Computed values

AlB2-type zirconium diboride, substitutional Ga on the B site (Ga_B), 1 in 16 | GGA-PBEsol | energy of substitution: 2.72 eV